[HSE12s] Zr2CrAu (space group Fm-3m), on the lattice of Zr2MoAu: average DOS within approximately ±0.2 eV of the Fermi level = 0.660 states/eV per atom, spin polarization near the Fermi level = -17.33 %, largest atomic spin magnetic moment = 4.130 Bohr magnetons
[r2SCAN+D3(BJ)-ATM] YVCu2Te4 (space group P2/m): average DOS within approximately ±0.2 eV of the Fermi level = 0.503 states/eV per atom, spin polarization near the Fermi level = 69.03 %, largest atomic spin magnetic moment = 2.500 Bohr magnetons
[r2SCAN meta-GGA] SrAlGaGe2 (space group I-4m2) (remark: doubtful: it relaxed to a cell whose proportions differ from the given one's by over 8%): average DOS within approximately ±0.2 eV of the Fermi level = 0.194 states/eV per atom, orientationally averaged unscreened plasma frequency = 3.128 eV, in-plane Drude plasma frequency = 3.084 eV, c-axis Drude plasma frequency = 3.213 eV, ρ0λ averaged over transport directions = 41.83 10⁻¹⁶ Ω m², ρλ figure of merit for basal-plane transport = 44.57 10⁻¹⁶ Ω m²
[r2SCAN meta-GGA] MgLa3Y2 (space group P4/mmm) (remark: doubtful: it relaxed to a cell whose proportions differ from the given one's by over 8%): average DOS within approximately ±0.2 eV of the Fermi level = 1.409 states/eV per atom, G_VRH = 14.38 GPa, isotropic Young's modulus in the Voigt–Reuss–Hill (VRH) scheme = 37.53 GPa, C11 = 52.84 GPa, C12 = 12.03 GPa, C13 = 30.40 GPa
[mBEEF] L12 Pt3Sn (space group Pm-3m): average DOS within approximately ±0.2 eV of the Fermi level = 0.296 states/eV per atom, average electron speed at the Fermi level = 3.363 10⁵ m/s
[HSE06 hybrid DFT] Ta2WTi (space group Fm-3m): average DOS within approximately ±0.2 eV of the Fermi level = 1.152 states/eV per atom, average electron speed at the Fermi level = 5.340 10⁵ m/s
[HISS] NiAs-type scandium monotelluride, +2% uniaxial strain along [1-100], other dimensions held: average DOS within approximately ±0.2 eV of the Fermi level = 0.448 states/eV per atom, strain energy = 3.016 meV/atom, uniaxial tensile stress (negative in compression) = 1.889 GPa
[HSE03] Co3In2Ge2 (space group Immm): average DOS within approximately ±0.2 eV of the Fermi level = 0.335 states/eV per atom
[DFT (PBEsol)] Ta2Co3Cu (space group R-3m), +2.25% shear strain between [0001] and [1-100]: average DOS within approximately ±0.2 eV of the Fermi level = 1.048 states/eV per atom, strain energy = 2.010 meV/atom, shearing stress (τ) = 2.341 GPa
[PBEsol+SOC] ZrRhCoAl (space group F-43m) (remark: not the ground state): average DOS within approximately ±0.2 eV of the Fermi level = 0.548 states/eV per atom, largest atomic spin magnetic moment = 0.759 Bohr magnetons, max. abs. orbital moment on a single atom = 0.027 Bohr magnetons
[r2SCAN+SOC] CrCoGe (space group P63/mmc): average DOS within approximately ±0.2 eV of the Fermi level = 0.549 states/eV per atom, largest atomic spin magnetic moment = 2.940 Bohr magnetons, max. abs. orbital moment on a single atom = 0.017 Bohr magnetons
[r2SCAN+rVV10] CoGaAl2 (space group Cmcm): average DOS within approximately ±0.2 eV of the Fermi level = 0.363 states/eV per atom
[DFT-LDA] BaSrPd2Ga2 (space group P-3m1) (remark: doubtful: it relaxed to a cell whose proportions differ from the given one's by over 8%): average DOS within approximately ±0.2 eV of the Fermi level = 0.574 states/eV per atom
[DFT (PBEsol)] LaCo2Ga (space group R-3m): average DOS within approximately ±0.2 eV of the Fermi level = 1.071 states/eV per atom, average electron speed at the Fermi level = 2.520 10⁵ m/s, spin polarization near the Fermi level = -32.51 %, G_VRH = 41.59 GPa, isotropic Young's modulus in the Voigt–Reuss–Hill (VRH) scheme = 108.7 GPa, C11 = 197.1 GPa
[HSE06 hybrid DFT] ScZr2Zn (space group I-4m2): average DOS within approximately ±0.2 eV of the Fermi level = 0.976 states/eV per atom, average electron speed at the Fermi level = 2.977 10⁵ m/s
[DFT-LDA] NaGa4 (space group I4/mmm): average DOS within approximately ±0.2 eV of the Fermi level = 0.205 states/eV per atom
[DFT (PBEsol)] MgTiGa2 (space group P4/mmm): average DOS within approximately ±0.2 eV of the Fermi level = 0.371 states/eV per atom, average electron speed at the Fermi level = 5.314 10⁵ m/s
[DFT (PBEsol)] BaCa4Cd (space group P4/mmm), +3% biaxial strain in the (001) plane: average DOS within approximately ±0.2 eV of the Fermi level = 1.085 states/eV per atom, mean in-plane stress σ∥ (positive = tensile) = 0.744 GPa
[DFT-LDA] V3Mo5 (space group P4/mmm): average DOS within approximately ±0.2 eV of the Fermi level = 0.557 states/eV per atom
[DFT (PBEsol)] Ta3NbC2 (space group Pm): average DOS within approximately ±0.2 eV of the Fermi level = 0.262 states/eV per atom, G_VRH = 141.2 GPa, isotropic Young's modulus in the Voigt–Reuss–Hill (VRH) scheme = 359.4 GPa, orientationally averaged unscreened plasma frequency = 3.321 eV, ρ0λ averaged over transport directions = 24.16 10⁻¹⁶ Ω m², Poisson's ratio νH in the Hill approximation = 0.273
[DFT-LDA] ScPSe (space group I4/mmm) (remark: doubtful: the k-mesh, or the interpolation on it, may be too coarse): average DOS within approximately ±0.2 eV of the Fermi level = 0.132 states/eV per atom
[DFT-LDA] AgZn2 (space group P-3m1): average DOS within approximately ±0.2 eV of the Fermi level = 0.253 states/eV per atom, average electron speed at the Fermi level = 12.21 10⁵ m/s
[DFT (PBEsol)] Sb4GaNAs4 (space group I-4): average DOS within approximately ±0.2 eV of the Fermi level = 0.223 states/eV per atom, G_VRH = 12.75 GPa, isotropic Young's modulus in the Voigt–Reuss–Hill (VRH) scheme = 35.15 GPa, C11 = 61.59 GPa, C12 = 31.36 GPa, C13 = 42.35 GPa
[r2SCAN meta-GGA] Fe4Co5 (space group I4/mmm) (remark: doubtful: it relaxed to a cell whose proportions differ from the given one's by over 8%): average DOS within approximately ±0.2 eV of the Fermi level = 0.729 states/eV per atom, spin polarization near the Fermi level = -65.86 %, C11 = 339.9 GPa, C12 = 127.3 GPa, C13 = 147.0 GPa, C33 = 219.9 GPa
[DFT (PBEsol)] NiPdZn5 (space group P4/mmm): average DOS within approximately ±0.2 eV of the Fermi level = 0.403 states/eV per atom
[HSE06 hybrid DFT] Al5P3NSb (space group R3m): average DOS within approximately ±0.2 eV of the Fermi level = 0.070 states/eV per atom
[HSE06+D3(BJ)] TaNb3Se2 (space group P4mm), -1.5% biaxial strain in the (001) plane: average DOS within approximately ±0.2 eV of the Fermi level = 0.337 states/eV per atom, strain energy = 10.90 meV/atom, mean in-plane stress σ∥ (positive = tensile) = -7.017 GPa
[r2SCAN+SOC] Lu2Sn (space group P63/mmc): average DOS within approximately ±0.2 eV of the Fermi level = 1.141 states/eV per atom
[OFR2] alpha-Ta2C (space group P-3m1), +1.2% shear strain between [11-20] and [1-100]: average DOS within approximately ±0.2 eV of the Fermi level = 0.244 states/eV per atom, strain energy = 1.004 meV/atom, shearing stress (τ) = 1.909 GPa
[DFT (PBEsol)] TiNbSiC (space group P-3m1): average DOS within approximately ±0.2 eV of the Fermi level = 0.385 states/eV per atom, G_VRH = 114.2 GPa, isotropic Young's modulus in the Voigt–Reuss–Hill (VRH) scheme = 286.5 GPa, C11 = 298.9 GPa, C12 = 114.4 GPa, C13 = 148.7 GPa
[HSE06 hybrid DFT] CuZrGe (space group I4/mmm): average DOS within approximately ±0.2 eV of the Fermi level = 0.230 states/eV per atom
[r2SCAN meta-GGA] CuGaAl (space group I4mm): average DOS within approximately ±0.2 eV of the Fermi level = 0.316 states/eV per atom, average electron speed at the Fermi level = 12.53 10⁵ m/s, orientationally averaged unscreened plasma frequency = 10.49 eV, in-plane Drude plasma frequency = 10.59 eV, c-axis Drude plasma frequency = 10.30 eV, ρ0λ averaged over transport directions = 6.248 10⁻¹⁶ Ω m²